compound & method & remark & ΔE‡ from the separately adsorbed reactants [eV] \\
\hline
the reaction Ru(CH3)Cp(CO)2* + O* → Ru(CH3)(CO)2* + cyclo[CH(O)CHCHCHCH]* on Ru(0001) & RPBE//rev-vdW-DF2 & only an estimate, as no saddle converged & 1.93 \\
the reaction CH2C(O)O* + O* → CHC(O)O* + OH* on Mo(110) & optB88-vdW//rev-vdW-DF2 & the same calculation in rev-vdW-DF2 missed its lab check & 1.72 \\
reaction Al(N(CH3)2)* + H* → Al* + HN(CH3)2* on Al-terminated γ-TiAl(110) & RPBE//rev-vdW-DF2 & - & 1.56 \\
step in which adsorbed Ir(CH$_2$CHCH$_2$)(CO)$_3$ and adsorbed O react to give adsorbed Ir(CH$_2$CCH$_2$)(CO)$_3$ and adsorbed OH on Ir(111) & optB88-vdW//rev-vdW-DF2 & the same calculation in rev-vdW-DF2 missed its lab check; a bond is so stretched that an adsorbate may be little more than its pieces; a ligand is bound by another atom than usual; the barrier may be far too high, as the path may not begin at the reactant's lowest pose & 1.52 \\
the reaction CHCHCHCCHCHC* + O* → CCHCHCCHCHC* + OH* on Rh(211) & optB88-vdW//rev-vdW-DF2 & the same calculation in rev-vdW-DF2 missed its lab check & 1.43 \\